Simulation summary

Calculations on the reaction O-AlMe(OiPr)* + H → O-AlMe(OCMe2)* + H2 (hydrogen abstraction by a radical; following O-H* + AlMe2(OiPr) → O-AlMe(OiPr)* + CH4; the grafted Al is bonded to one O and one OH of the surface) on hydroxylated α-cristobalite SiO2(101) with 4.9 single silanols per nm² (periodic surface cell, 1.63 nm²) with RPBE//r2SCAN+rVV10 (remark: not checked against measurements) yield an adsorption energy before reaction (negative if bound) of 0.10 eV, a reaction energy (from the separated reactants to the separated products) of -0.57 eV, a reaction energy (from the separated reactants to the adsorbed products, before desorption) of -0.55 eV and a desorption energy of the gaseous product of -0.02 eV.
With RPBE//r2SCAN+rVV10, we obtain for the etch step (*Si)2(*SiCl)SiCl + Cl(g) → (*Si)2SiCl2 + *SiCl• (Cl• breaking the Si-Si dimer bond) on Si(100)-(2×1) surface with every surface dimer terminated by one Cl per atom (1.18 nm^2 surface supercell) (remark: not checked against measurements; without the halogen atom's spin-orbit coupling) an adsorption energy before reaction (negative if bound) of -0.12 eV and a reaction energy (from the separated reactants to the product) of -0.74 eV.
With HSE06-D3(BJ)//r2SCAN+rVV10, we obtain for the etch step (*Si)SiF3 + HF(g) → *SiH + SiF4(g) (HF breaking the last Si-Si back bond; once the site has reacted with 2 HF) on Si0.5Ge0.5(100)-2×1 capped with one H per dimer atom (initial bond lengths of one Si at the site: Si–F 1.58, 1.59 and 1.59 Å, Si–Si 2.33 Å, 1.22 nm² surface cell) (remark: not checked against measurements; one random arrangement of the alloy) an adsorption energy before reaction (negative if bound) of -0.25 eV, a reaction energy (from the separated reactants to the separated products) of -1.32 eV, a reaction energy (from the separated reactants to the adsorbed products, before desorption) of -1.63 eV and a desorption energy of the gaseous product of 0.31 eV.
With RPBE//r2SCAN+rVV10, we obtain for the etch step (*N)2(*NH)SiF + HCl(g) → (*N)2SiClF···*NH2 (HCl adding across the Si-N back bond (to *NH)) on β-Si3N4(0001) with 6.0 OH and 6.0 NH per nm² (1.50 nm² cell) (remark: not checked against measurements; the surface is metastable, as it has a lower form) an adsorption energy before reaction (negative if bound) of 0.09 eV and a reaction energy (from the separated reactants to the product) of 1.45 eV.